1. bare C54-TiSi2(001), C atom (bonded to H, 2 C and Ru, and to Ti of the surface) of intact adsorbed RuCp2, coverage 0.64 per nm²: PBEsol ΔSCF on r2SCAN+rVV10 geometries (remark: its lab check passed, but had no case like this; the thin slab distorts; the surface is metastable, as it has a lower form; partly dissociated, with a bond stretched by over 18%; a bond of the surface opens) C 1s BE (vs. EF, one-point calibration to experiment) 284.54 eV
2. β-Si3N4(0001) with 6.0 NH2 and 6.0 NH per nm², then modified (NH2 replaced by Cl: 0.7 per nm²), recoil ejection of SiCl from the surface, 37.37 eV recoil of SiCl as a whole along the outward surface normal, 3 Si-N bonds to the surface, Si 2.30 Å below the highest atom, 1.50 nm² cell, 0 K, single trajectory, departing fragment = kicked atoms plus any ligands still attached, minus any atoms that broke away: r2SCAN molecular dynamics Δz(t = 5.08 fs) of the outgoing fragment 0.53 angstrom, Δz(t = 10.23 fs) of the outgoing fragment 1.05 angstrom, Δz(t = 15.46 fs) of the outgoing fragment 1.53 angstrom, Δz(t = 21.62 fs) of the outgoing fragment 2.07 angstrom, Δz(t = 26.93 fs) of the outgoing fragment 2.52 angstrom, Δz(t = 33.24 fs) of the outgoing fragment 3.03 angstrom
3. rhombohedral Sb2Te3 (R-3m), Au on Sb's site: r2SCAN+rVV10 QTAIM charge of the Au atom with the defect in the -2 charge state -0.27 e
4. non-crystalline In–Ga–Zn oxide with [In]:[Ga]:[Zn] = 3:2:1, In atom (bonded to 5 O and 1 H; to 5 O without the defect; 1.85 Å from the defect) at interstitial H (charge -1; as H on metal; nearest metals Zn at 1.8 Å, In at 1.8 Å, In at 2.7 Å, Zn at 3.3 Å and Zn at 3.3 Å): DFT (r2SCAN) (remark: such values missed their lab check, which had only other elements; a learned potential made the glass; usually not the lowest form at this charge) ¹¹⁵In quadrupolar coupling constant C_Q -293 MHz, EFG asymmetry parameter η 0.24
5. non-crystalline In–Ga–Zn oxide with [In]:[Ga]:[Zn] = 2:1:2, O atom (bonded to 2 In and 1 Ga; 3.74 Å from the defect) at an O vacancy (charge +2; the missing O was bonded to 3 In and 1 Zn; nearest metals Zn at 2.0 Å, In at 2.2 Å, In at 2.6 Å, Zn at 2.8 Å and In at 3.2 Å): DFT (r2SCAN) (remark: such values missed their lab check; a learned potential made the glass) ¹⁷O quadrupolar coupling constant C_Q 4.17 MHz, EFG asymmetry parameter η 0.43
6. supported Mn_5 cluster on θ-TaN(0001) terminated by a complete NH layer at the next N positions, lowest-energy isomer identified, without surface reaction: RPBE (remark: the same calculation in r2SCAN+rVV10 missed its lab check; rests on an intact structure that is metastable against reacting with the surface; an idealized termination) binding energy per atom relative to isolated adatoms (positive = bound) -0.15 eV, energy to remove one atom from the cluster as an isolated adatom -0.17 eV, binding energy per atom relative to free atoms (positive = bound) 1.61 eV
7. Si3H8* → SiH3SiHSiH3* + H* on the Si-terminated TaSi2(10-12) surface with 3.9 N(CH3)2/nm² preadsorbed, slab area 1.53 × 10⁻¹⁴ cm² per cell: optB88-vdW//rev-vdW-DF2 (remark: not checked against measurements; an adsorbed state may be short-lived; it may split as it lands; the surface itself rearranges; the layer rearranges into a higher form than its reference, and a lower one may exist) reaction energy with each species adsorbed separately -0.25 eV
8. bare monoclinic-phase HfO2 (-111) substrate, Cl atom (bonded to 2 Hf of the surface) of reacted SOCl2 (split into ClOS (on Hf and O) and Cl (on Hf)), adsorbed at an areal density of 0.76/nm²: r2SCAN+rVV10 (remark: other products may be lower) shortest Cl–Hf bond length to the surface 2.63 angstrom, longest Cl–Hf bond length to the surface 3.05 angstrom, perpendicular height above the outermost heavy atom of the adsorbate-free substrate 1.0 angstrom
9. In-Zn-O in the amorphous phase (In:Zn at. ratio 1:2), O atom (neighbours Zn at 1.93 Å (which has 4 O), Zn at 1.93 Å (4 O), Zn at 1.94 Å (4 O), In at 2.22 Å (6 O)), defect-free, melt-quenched sample 3, broadened by 1 eV, energy scale aligned to the experimental peak of ZnO: r2SCAN with half a core hole (remark: such values missed their lab check; a learned potential made the glass) oxygen K-edge photoabsorption onset (defined by σ reaching 0.25 Mb) 531.91 eV, centre of gravity of the oxygen K-edge X-ray absorption spectrum over 528–548 eV 539.12 eV, X-ray absorption peak energy Ep (O K edge, 1st of 3 peaks) 535.6 eV, absorption peak position E_peak at the O K edge (peak 2 of 3) 539.2 eV, oxygen K-edge NEXAFS peak position (3rd peak out of 3) 543.5 eV
10. Pd substituted at the Ta position in non-crystalline TaB2, unweighted average over sites: RPBE on r2SCAN geometries (remark: not checked against measurements; a learned potential made the glass) E_f of the substitutional defect relative to bulk Pd and bulk Ta 1.63 eV
11. aqueous cleavage of the Zn-O bond of Zn(OH)(H2O)2-OZn(OH)(H2O)2 (a cluster model of an oxide of In, Ga, Zn or Sn, such as IGZO or ITO) by Cl⁻, 3 additional explicit water molecules, 1 M etchant, pathway in which the metal first binds the incoming group: ωB97M-V/SMD//B3LYP-D4 (remark: this method missed its lab check; the metal has fewer neighbors than in many solids, so may react far more easily than its film; the metal may hold too few waters; ωB97M-V's barriers on metals are below measured ones; forms with a further bridge, which can be much lower, were left out) overall free-energy barrier ΔG‡ (25 °C, largest climb from the reactants or any earlier minimum) 42.2 kJ mol⁻¹, log10 of the per-bond transition state theory rate in s⁻¹ at 25 °C in 1 M etchant 5.4
12. diamond(100)-(2×1), with one H on each dimer atom, after replacing 11.9 H per nm² by F, periodic surface cell, 1.01 nm² in area: HSE06//r2SCAN+rVV10 (remark: r2SCAN+rVV10 missed its lab check on level shifts) highest occupied state of the slab's upper half relative to the vacuum level -8.25 eV